DFT results

Task: estimate the DFT (PBEsol) result for A15 Nb3Sb.
Answer: average DOS within approximately ±0.4 eV of the Fermi level 0.608 states/eV per atom

Task: estimate the DFT (PBE) result for substitutional antimony on the tin site (Sb_Sn) (site 2 of 2) in Si2GeSn (P3m1) (1-in-8 replacement).
Answer: average DOS within approximately ±0.4 eV of the Fermi level 0.134 states/eV per atom

Q: What does rev-vdW-DF2 give for NbWS4 (Pmma) (remark: doubtful)?
A: The average DOS within approximately ±0.4 eV of the Fermi level is 0.434 states/eV per atom.

Q: What does DFT-LDA give for scandium (Fm-3m)?
A: The average DOS within approximately ±0.4 eV of the Fermi level is 1.680 states/eV per atom.

Task: estimate the PBE+D3(BJ) result for neutral antisite titanium on the tellurium sublattice (Ti_Te) (next to 2 Ti and 1 Zr) in ZrTi2SnTe8 (P2/m) (simulation box of 24 atoms).
Answer: average DOS within approximately ±0.4 eV of the Fermi level 0.613 states/eV per atom

Task: estimate the WC result for PtIrPd2Ge2Si2 (Pm).
Answer: average DOS within approximately ±0.4 eV of the Fermi level 0.251 states/eV per atom

Q: What does DFT (PBE) give for the neutral nitrogen vacancy (V_N) (next to 4 Nb, 1 Ti and 1 Zr) in ZrTiNbN3 (I4mm) (biaxially strained by -1% in the (001) plane, cell of 30 atoms)?
A: The average DOS within approximately ±0.4 eV of the Fermi level is 0.397 states/eV per atom.

Task: estimate the DFT (PBEsol) result for substitutional indium on the bismuth site (In_Bi) in Au4SnBi (R3) (1-in-4 replacement).
Answer: average DOS within approximately ±0.4 eV of the Fermi level 0.337 states/eV per atom

Task: estimate the r2SCAN meta-GGA result for substitutional lithium on the silver site (Li_Ag) (next to 4 Ag and 8 In) in Ag3In2Sn (P4/mmm) (8.33% Li substitution).
Answer: average DOS within approximately ±0.4 eV of the Fermi level 0.322 states/eV per atom

Q: What does r2SCAN meta-GGA give for Fe3Co2Ni (P4/mmm)?
A: The average DOS within approximately ±0.4 eV of the Fermi level is 0.709 states/eV per atom, the spin polarization around the Fermi energy is -62.06 % and the max. atomic spin moment ms is 3.131 Bohr magnetons.

Task: estimate the DFT (PBEsol) result for O substituting for C in Ta3Nb3C2B4 (P-3m1) (1 in 6).
Answer: average DOS within approximately ±0.4 eV of the Fermi level 0.278 states/eV per atom

Q: What does DFT-LDA give for substitutional tantalum on the titanium site (Ta_Ti) (site 3 of 3) in Ti3NiSi4 (Pmc2_1) (16.7% Ta substitution)?
A: The average DOS within approximately ±0.4 eV of the Fermi level is 0.553 states/eV per atom.

Task: estimate the r2SCAN meta-GGA result for substitutional hafnium on the zirconium site (Hf_Zr) in D019 ZrNi3 (16.7% Hf substitution).
Answer: average DOS within approximately ±0.4 eV of the Fermi level 0.333 states/eV per atom

Task: estimate the PW91 result for the neutral silver vacancy (V_Ag) in CoAgAl2 (P4/mmm) (simulation box of 32 atoms).
Answer: average DOS within approximately ±0.4 eV of the Fermi level 0.371 states/eV per atom, spin polarization around the Fermi energy 8.71 %, M_tot per cell 4.096 Bohr magnetons and max. atomic spin moment ms 0.549 Bohr magnetons

Q: What does DFT (PBEsol) give for PbSi5GeC5 (Cm)?
A: The average DOS within approximately ±0.4 eV of the Fermi level is 0.089 states/eV per atom and the alloy formation enthalpy from the Cm parent compounds PbSi5Ge6 and PbSi5C6 is 262.7 meV atom⁻¹.

Q: What does r2SCAN meta-GGA give for neutral antisite lutetium on the nickel sublattice (Lu_Ni) in LuNi2Si2 (I4/mmm) (biaxially strained by -1% in the (001) plane, cell of 25 atoms)?
A: The average DOS within approximately ±0.4 eV of the Fermi level is 0.439 states/eV per atom.

Task: estimate the DFT (PBEsol) result for Ni substituting for Mn in MnZn (Pm-3m) (12.5% Ni).
Answer: average DOS within approximately ±0.4 eV of the Fermi level 0.614 states/eV per atom, spin polarization around the Fermi energy -44.98 %, M_tot per cell 19.17 Bohr magnetons and max. atomic spin moment ms 2.808 Bohr magnetons

Q: What does r2SCAN meta-GGA give for substitutional scandium on the titanium site (Sc_Ti) in TiVFe2 (P4/mmm) (doped with 25% scandium and biaxially strained by +1% in the (001) plane) (remark: doubtful)?
A: The average DOS within approximately ±0.4 eV of the Fermi level is 0.647 states/eV per atom, the spin polarization around the Fermi energy is 28.76 %, the M_tot per cell is 3.081 Bohr magnetons and the max. atomic spin moment ms is 1.440 Bohr magnetons.

Task: estimate the DFT (PBEsol) result for La3Ag4Sn4 (C2/m).
Answer: average DOS within approximately ±0.4 eV of the Fermi level 0.302 states/eV per atom

Q: What does DFT (PBE) give for neutral boron in an interstitial position (B_i) in ScZnSi (P-6m2) (simulation box of 36 atoms)?
A: The average DOS within approximately ±0.4 eV of the Fermi level is 0.455 states/eV per atom.

Task: estimate the DFT-LDA result for Zr3Cu4Si2 (P-62m).
Answer: average DOS within approximately ±0.4 eV of the Fermi level 0.401 states/eV per atom

Q: What does DFT (PBEsol) give for TaFeP (Pnma)?
A: The average DOS within approximately ±0.4 eV of the Fermi level is 0.411 states/eV per atom.

Q: What does DFT (PBE) give for MnPBr (Pca2_1) (remark: not the ground state)?
A: The average DOS within approximately ±0.4 eV of the Fermi level is 0.661 states/eV per atom, the spin polarization around the Fermi energy is -71.65 % and the max. atomic spin moment ms is 1.141 Bohr magnetons.

Task: estimate the r2SCAN meta-GGA result for substitutional antimony on the selenium site (Sb_Se) in pyrite palladium diselenide (12.5% Sb substitution).
Answer: average DOS within approximately ±0.4 eV of the Fermi level 0.515 states/eV per atom